| crystal | system | functional | remark | result |
|---|---|---|---|---|
| clean (0001) facet of Ru | tricarbonyl(2,3-dimethylbutadiene)ruthenium adsorbed on a full inhibitor layer of aniline (bound by aniline → C6H6N* + ½ H2; 1.9 per nm²), 1.57 nm² cell | transition-state theory on optB88-vdW//r2SCAN+rVV10 | not checked against measurements; it binds more strongly between the inhibitors; with estimated vibrations | Arrhenius E_des for intact molecular desorption at 250 °C 0.83 eV; common logarithm of k_des in s⁻¹ for the molecularly adsorbed species leaving intact at 150 °C 8.5; common logarithm of k_des in s⁻¹ for the molecularly adsorbed species leaving intact at 250 °C 10.4; common logarithm of k_des in s⁻¹ for the molecularly adsorbed species leaving intact at 350 °C 11.7 |
| Cu2O(100) with 5.6 bridging OH/nm² (model of native copper oxide) | MoCl5 adsorbed on a full inhibitor layer of butylphosphonic acid (bound by BuPO3H2 + OH* → PC4H10O3* + H2O; 5.6 per nm²), less one molecule per cell,, 1.43 nm² cell | transition-state theory on HSE06-D3(BJ)//r2SCAN+rVV10 | not checked against measurements; its electronic state is in doubt; the adsorbed precursor is ionized, so this holds only at about one per cell; the reference layer relaxed to a lower form; with estimated vibrations | Arrhenius E_des for intact molecular desorption at 400 °C 0.80 eV; common logarithm of k_des in s⁻¹ for the molecularly adsorbed species leaving intact at 250 °C 8.6; common logarithm of k_des in s⁻¹ for the molecularly adsorbed species leaving intact at 400 °C 10.4; common logarithm of k_des in s⁻¹ for the molecularly adsorbed species leaving intact at 550 °C 11.4 |
| amorphous TiO2 surface bearing 4.1 OH groups per nm² | tetrakis(dimethylamido)hafnium adsorbed on a full inhibitor layer of butanethiol (bound by BuSH + OH* → C4H9S* + H2O; 2.7 per nm²), less one molecule per cell,, 1.46 nm² cell | transition-state theory on r2SCAN+rVV10 | not checked against measurements; one patch of a glass that a learned potential made; with estimated vibrations | Arrhenius E_des for intact molecular desorption at 250 °C 1.85 eV; log10(ν_des / s⁻¹) for desorption of the intact molecule at 250 °C 23.0; common logarithm of k_des in s⁻¹ for the molecularly adsorbed species leaving intact at 150 °C 0.9; common logarithm of k_des in s⁻¹ for the molecularly adsorbed species leaving intact at 250 °C 5.1; common logarithm of k_des in s⁻¹ for the molecularly adsorbed species leaving intact at 350 °C 8.0 |
| clean (110) facet of W | HfCl4 adsorbed on a full inhibitor layer of 1,3-dimethylimidazol-2-ylidene (bound by IMe → C5H7N2* + ½ H2; 3.4 per nm²), less one molecule per cell,, 1.48 nm² cell | transition-state theory on r2SCAN+rVV10 | not checked against measurements; a better pose may have been missed; with estimated vibrations | Arrhenius E_des for intact molecular desorption at 250 °C 0.55 eV; log10(ν_des / s⁻¹) for desorption of the intact molecule at 250 °C 16.5; common logarithm of k_des in s⁻¹ for the molecularly adsorbed species leaving intact at 150 °C 9.9; common logarithm of k_des in s⁻¹ for the molecularly adsorbed species leaving intact at 250 °C 11.2; common logarithm of k_des in s⁻¹ for the molecularly adsorbed species leaving intact at 350 °C 12.0 |
| clean (100) surface of TiN | butanethiol adsorbed, 1.16 nm² cell | transition-state theory on rev-vdW-DF2//r2SCAN+rVV10 | not checked against measurements | Arrhenius E_des for intact molecular desorption at 250 °C 0.83 eV; common logarithm of k_des in s⁻¹ for the molecularly adsorbed species leaving intact at 150 °C 7.6; common logarithm of k_des in s⁻¹ for the molecularly adsorbed species leaving intact at 250 °C 9.6; common logarithm of k_des in s⁻¹ for the molecularly adsorbed species leaving intact at 350 °C 10.8; common logarithm of k_des in s⁻¹ for the molecularly adsorbed species leaving intact at 450 °C 11.7 |
| amorphous HfO2 surface bearing 6.7 OH groups per nm² | MoO2Cl2 adsorbed on a full inhibitor layer of butanethiol (bound by BuSH + OH* → C4H9S* + H2O; 3.3 per nm²), less one molecule per cell,, 1.19 nm² cell | transition-state theory on ωB97M-V//r2SCAN+rVV10 | not checked against measurements; one patch of a glass that a learned potential made; with estimated vibrations | Arrhenius E_des for intact molecular desorption at 400 °C 1.24 eV; common logarithm of k_des in s⁻¹ for the molecularly adsorbed species leaving intact at 250 °C 6.3; common logarithm of k_des in s⁻¹ for the molecularly adsorbed species leaving intact at 400 °C 9.0; common logarithm of k_des in s⁻¹ for the molecularly adsorbed species leaving intact at 550 °C 10.6 |
| dried a-SiO2 with strained, exposed Si sites and 1.4 free OH/nm² | HfCl4 adsorbed on a full inhibitor layer of butanethiol (bound by BuSH → C4H9S* + H*; 0.7 per nm²), 1.45 nm² cell | transition-state theory on ωB97M-V//r2SCAN+rVV10 | not checked against measurements; one patch of a glass that a learned potential made; the slab has a lower form; with estimated vibrations | Arrhenius E_des for intact molecular desorption at 250 °C 1.18 eV; common logarithm of k_des in s⁻¹ for the molecularly adsorbed species leaving intact at 150 °C 3.7; common logarithm of k_des in s⁻¹ for the molecularly adsorbed species leaving intact at 250 °C 6.4; common logarithm of k_des in s⁻¹ for the molecularly adsorbed species leaving intact at 350 °C 8.2 |
| hydroxylated monoclinic ZrO2(-111), with 4.5 bridging OH per nm² | bis(ethylcyclopentadienyl)ruthenium adsorbed, 1.33 nm² cell | transition-state theory on ωB97M-V//r2SCAN+rVV10 | not checked against measurements | Arrhenius E_des for intact molecular desorption at 250 °C 1.07 eV; common logarithm of k_des in s⁻¹ for the molecularly adsorbed species leaving intact at 150 °C 5.0; common logarithm of k_des in s⁻¹ for the molecularly adsorbed species leaving intact at 250 °C 7.4; common logarithm of k_des in s⁻¹ for the molecularly adsorbed species leaving intact at 350 °C 9.1; common logarithm of k_des in s⁻¹ for the molecularly adsorbed species leaving intact at 450 °C 10.3 |
| a-Si3N4 with 4.3 NH2/nm² and 4.3 NH/nm² | tricarbonyl(2,3-dimethylbutadiene)ruthenium adsorbed, 1.16 nm² cell | transition-state theory on optB88-vdW//r2SCAN+rVV10 | not checked against measurements; one patch of a glass that a learned potential made; the slab has a lower form | Arrhenius E_des for intact molecular desorption at 250 °C 0.81 eV; common logarithm of k_des in s⁻¹ for the molecularly adsorbed species leaving intact at 150 °C 8.2; common logarithm of k_des in s⁻¹ for the molecularly adsorbed species leaving intact at 250 °C 10.1; common logarithm of k_des in s⁻¹ for the molecularly adsorbed species leaving intact at 350 °C 11.3; common logarithm of k_des in s⁻¹ for the molecularly adsorbed species leaving intact at 450 °C 12.2 |
| bare Pt(111) | MoCl5 adsorbed, 1.07 nm² cell | transition-state theory on r2SCAN+rVV10 | includes a change of the surface's moments; its electronic state is in doubt | Arrhenius E_des for intact molecular desorption at 250 °C 3.17 eV; log10(ν_des / s⁻¹) for desorption of the intact molecule at 250 °C 18.1; common logarithm of k_des in s⁻¹ for the molecularly adsorbed species leaving intact at 150 °C -19.7; common logarithm of k_des in s⁻¹ for the molecularly adsorbed species leaving intact at 250 °C -12.5; common logarithm of k_des in s⁻¹ for the molecularly adsorbed species leaving intact at 350 °C -7.6; common logarithm of k_des in s⁻¹ for the molecularly adsorbed species leaving intact at 450 °C -4.1 |
| clean (110) facet of Mo | bis(dimethylamino)dimethylsilane adsorbed, 1.12 nm² cell | transition-state theory on optB88-vdW//r2SCAN+rVV10 | not checked against measurements; crowded by its periodic images | Arrhenius E_des for intact molecular desorption at 250 °C 1.49 eV; common logarithm of k_des in s⁻¹ for the molecularly adsorbed species leaving intact at 150 °C 3.7; common logarithm of k_des in s⁻¹ for the molecularly adsorbed species leaving intact at 250 °C 7.1; common logarithm of k_des in s⁻¹ for the molecularly adsorbed species leaving intact at 350 °C 9.4; common logarithm of k_des in s⁻¹ for the molecularly adsorbed species leaving intact at 450 °C 11.0 |
| bare Cu(111) | tetrakis(ethylmethylamido)hafnium adsorbed on a full inhibitor layer of ethanol (bound by EtOH → C2H5O* + ½ H2; 4.7 per nm²), less one molecule per cell,, 1.48 nm² cell | transition-state theory on r2SCAN+rVV10 | not checked against measurements; with estimated vibrations | Arrhenius E_des for intact molecular desorption at 250 °C 0.85 eV; log10(ν_des / s⁻¹) for desorption of the intact molecule at 250 °C 20.4; common logarithm of k_des in s⁻¹ for the molecularly adsorbed species leaving intact at 150 °C 10.3; common logarithm of k_des in s⁻¹ for the molecularly adsorbed species leaving intact at 250 °C 12.3 |
| amorphous Al2O3 with 7.2 OH per nm² | isopropoxodimethylaluminium adsorbed on a full inhibitor layer of bis(dimethylamino)dimethylsilane (bound by SiMe2(NMe2)2 + H* → SiC4H12N* + C2H7N; 1.8 per nm²), less one molecule per cell,, 1.11 nm² cell | transition-state theory on rev-vdW-DF2//r2SCAN+rVV10 | not checked against measurements; one patch of a glass that a learned potential made; the slab has a lower form; with estimated vibrations | Arrhenius E_des for intact molecular desorption at 250 °C 2.04 eV; common logarithm of k_des in s⁻¹ for the molecularly adsorbed species leaving intact at 150 °C -3.7; common logarithm of k_des in s⁻¹ for the molecularly adsorbed species leaving intact at 250 °C 0.9; common logarithm of k_des in s⁻¹ for the molecularly adsorbed species leaving intact at 350 °C 4.1 |
| (0001) face of 4H-SiC with a single hydrogen atom on every outermost silicon | bis(ethylcyclopentadienyl)ruthenium adsorbed, 0.98 nm² cell | transition-state theory on ωB97M-V//r2SCAN+rVV10 | not checked against measurements; crowded by its periodic images; on the hexagonally stacked one of this polytype's two terraces | Arrhenius E_des for intact molecular desorption at 250 °C 0.67 eV; common logarithm of k_des in s⁻¹ for the molecularly adsorbed species leaving intact at 150 °C 8.8; common logarithm of k_des in s⁻¹ for the molecularly adsorbed species leaving intact at 250 °C 10.4; common logarithm of k_des in s⁻¹ for the molecularly adsorbed species leaving intact at 350 °C 11.4; common logarithm of k_des in s⁻¹ for the molecularly adsorbed species leaving intact at 450 °C 12.1 |
| amorphous Si2N2O with 1.7 NH2, 3.4 OH and 3.4 NH per nm² | HfCl4 adsorbed on a full inhibitor layer of (dimethylamino)trimethylsilane (bound by SiMe3(NMe2) + H* → SiC3H9* + C2H7N; 2.5 per nm²), less one molecule per cell,, 1.18 nm² cell | transition-state theory on rev-vdW-DF2//r2SCAN+rVV10 | not checked against measurements; one patch of a glass that a learned potential made; the slab has a lower form; with estimated vibrations | Arrhenius E_des for intact molecular desorption at 250 °C 0.78 eV; common logarithm of k_des in s⁻¹ for the molecularly adsorbed species leaving intact at 150 °C 9.1; common logarithm of k_des in s⁻¹ for the molecularly adsorbed species leaving intact at 250 °C 10.9; common logarithm of k_des in s⁻¹ for the molecularly adsorbed species leaving intact at 350 °C 12.1 |
| H-terminated Si(100)-(2×1), one H per surface dimer atom | MoCl5 adsorbed on a full inhibitor layer of butylphosphonic acid (bound by BuPO3H2 + H* → PC4H10O3* + H2; 5.1 per nm²), 1.18 nm² cell | transition-state theory on rev-vdW-DF2//r2SCAN+rVV10 | not checked against measurements; with estimated vibrations | Arrhenius E_des for intact molecular desorption at 400 °C 0.54 eV; common logarithm of k_des in s⁻¹ for the molecularly adsorbed species leaving intact at 250 °C 11.3; common logarithm of k_des in s⁻¹ for the molecularly adsorbed species leaving intact at 400 °C 12.5; common logarithm of k_des in s⁻¹ for the molecularly adsorbed species leaving intact at 550 °C 13.2 |